Calculations on Mg2La2Pd (I4/mmm) with HSEsol (remark: doubtful) yield a density of states within about 0.2 eV of the Fermi level of 0.676 states/eV per atom.
With r2SCAN+D3(BJ)-ATM, we obtain for the Ba-Mg-In compound Ba2MgIn3 (No. 8) a density of states within about 0.2 eV of the Fermi level of 0.483 states/eV per atom.
Calculations on the Rh-Pt compound Rh7Pt (No. 225) with PBEsol yield a density of states within about 0.2 eV of the Fermi level of 1.403 states/eV per atom, a shear modulus (Hill average) of 167.2 GPa, a Young's modulus (Hill average) of 422.1 GPa, an elastic constant C11 of 462.8 GPa, an elastic constant C12 of 212.1 GPa and an elastic constant C44 of 202.8 GPa.
With LAK, we obtain for Ca3AgGa2 (P4/mmm) a density of states within about 0.2 eV of the Fermi level of 0.466 states/eV per atom.
Calculations on ordered Mg0.5Hg0.5S (No. 59) with MS-B86bl yield a density of states within about 0.2 eV of the Fermi level of 0.088 states/eV per atom.
Calculations on Ga2NSb (No. 26) (+2.4% [100] uniaxial strain) with LDA yield a density of states within about 0.2 eV of the Fermi level of 0.177 states/eV per atom.
Calculations on tungsten silicide (WSi) (No. 129) (uniaxial ε_[100] = +2%, ε⊥ = 0) with PBEsol yield a density of states within about 0.2 eV of the Fermi level of 0.254 states/eV per atom, a mean Fermi velocity of 4.623 10⁵ m/s, an energy relative to the unstrained cell of 6.717 meV/atom and a uniaxial stress, positive in tension of 7.515 GPa.
Calculations on GaMo4C2As (No. 187) with PBEsol yield a density of states within about 0.2 eV of the Fermi level of 0.592 states/eV per atom, a shear modulus (Hill average) of 82.73 GPa, a Young's modulus (Hill average) of 220.1 GPa, an elastic constant C11 of 323.2 GPa, an elastic constant C12 of 119.2 GPa and an elastic constant C13 of 184.9 GPa.
With optB88-vdW, we obtain for La2Ag2SiAl (No. 156) a density of states within about 0.2 eV of the Fermi level of 0.634 states/eV per atom.
With r2SCAN+SOC, we obtain for the Mo-Pd compound Mo8Pd (No. 139) (in the Nb8Pd lattice) a density of states within about 0.2 eV of the Fermi level of 0.971 states/eV per atom.
Calculations on InGeGaTe3 (I4mm) (+2% biaxial strain in the (100) plane, other dimensions held) with LDA (remark: doubtful: the average over energy may be far from the value at the Fermi level itself, and can even change the other way) yield a density of states within about 0.2 eV of the Fermi level of 0.363 states/eV per atom.
With r2SCAN, we obtain for PdAl (Pm-3m) (on the lattice of PdCu) a density of states within about 0.2 eV of the Fermi level of 0.288 states/eV per atom and a mean Fermi velocity of 11.12 10⁵ m/s.
With LDA, we obtain for the Ca-Sc-Cu-Al compound CaScCu2Al2 (No. 164) a density of states within about 0.2 eV of the Fermi level of 0.491 states/eV per atom.
With optB86b-vdW, we obtain for the Pd-Au-Ag-In compound PdAuAgIn (No. 119) (under biaxial strain of -1.2% in the (100) plane) a density of states within about 0.2 eV of the Fermi level of 0.372 states/eV per atom and a mean Fermi velocity of 9.739 10⁵ m/s.
Calculations on the Ta-Ni-Sn compound TaNi2Sn (No. 225) with LDA (VWN) yield a density of states within about 0.2 eV of the Fermi level of 0.483 states/eV per atom and a mean Fermi velocity of 4.588 10⁵ m/s.
Calculations on lanthanum zirconium oxide (La3ZrO) (No. 221) with HSE06 yield a density of states within about 0.2 eV of the Fermi level of 0.762 states/eV per atom.
Calculations on barium calcium copper germanide (BaCaCuGe) (No. 160) with LDA yield a density of states within about 0.2 eV of the Fermi level of 0.873 states/eV per atom and a mean Fermi velocity of 2.612 10⁵ m/s.
With HSE06, we obtain for In4NAs2Bi (No. 156) a density of states within about 0.2 eV of the Fermi level of 0.148 states/eV per atom.
With PBEsol, we obtain for Ga4NP2Sb (No. 160) a density of states within about 0.2 eV of the Fermi level of 0.161 states/eV per atom.
With LAK, we obtain for the Mg-Zr-Ti compound MgZr2Ti (No. 123) a density of states within about 0.2 eV of the Fermi level of 0.831 states/eV per atom and a mean Fermi velocity of 2.635 10⁵ m/s.
With HSE06, we obtain for niobium germanide (NbGe2) (No. 139) a density of states within about 0.2 eV of the Fermi level of 0.252 states/eV per atom, a mean Fermi velocity of 8.435 10⁵ m/s, a shear modulus (Hill average) of 120.5 GPa, a Young's modulus (Hill average) of 288.7 GPa, an elastic constant C11 of 242.7 GPa and an elastic constant C12 of 138.7 GPa.
With r2SCAN-L, we obtain for BaMgIn3 (I-4m2) (+0.5% biaxial strain in the (001) plane) a density of states within about 0.2 eV of the Fermi level of 0.339 states/eV per atom and a mean in-plane stress, positive in tension of 0.396 GPa.
With HSE12s, we obtain for Nb2PdS4Se2 (No. 12) (+0.5% [010] uniaxial strain) a density of states within about 0.2 eV of the Fermi level of 0.137 states/eV per atom.
Calculations on the Ca-Y-Pt-Zn compound CaYPt4Zn2 (No. 187) with optB88-vdW yield a density of states within about 0.2 eV of the Fermi level of 0.392 states/eV per atom.